## Sn3S4Se2 (Cm), 2D sheet, 2 monolayers
PBE+D3(BJ) results
energy of cleavage: 0.3 J m-2

## Al2SeS (R3m), 2D sheet, 1L nanosheet
DFT-LDA results
energy of cleavage: 0.2 J m-2

## sudovikovite (platinum diselenide), 2D sheet, 1L nanosheet
optB88-vdW results
energy of cleavage: 0.4 J m-2

## ZrSn2S6 (C2/m), 2D sheet, 1L nanosheet
rev-vdW-DF2 results
energy of cleavage: 0.3 J m-2

## 3R-indium monoselenide, 2D sheet, 2 monolayers
vdW-DF-cx results
energy of cleavage: 0.3 J m-2

## tin monotelluride (R-3m), 2D sheet, 2 monolayers
rev-vdW-DF2 results
energy of cleavage: 0.3 J m-2

## Hf3SSe5 (Cm), 2D sheet, 3 monolayers
PBE+D3(BJ) results
energy of cleavage: 0.5 J m-2

## NbCoTe2 (P21/c), 2D sheet, 1L nanosheet
PBE+D3(BJ) results
energy of cleavage: 0.7 J m-2

## Ga2TeSe (P3m1), 2D sheet, 1L nanosheet
MACE-MPA-0+D3(BJ) (machine-learned potential) results
energy of cleavage: 0.3 J m-2

## NbSnS4 (P2/m), 2D sheet, 1L nanosheet
PBE+D3(BJ) results
energy of cleavage: 0.4 J m-2

## Bi3SbSe3Te3 (Pm), 2D sheet, 2 monolayers
PBE+D3(BJ) results
energy of cleavage: 0.4 J m-2

## ferrous selenide (P4/nmm), 2D sheet, 3 monolayers
rev-vdW-DF2 results
remark: doubtful
energy of cleavage: 0.4 J m-2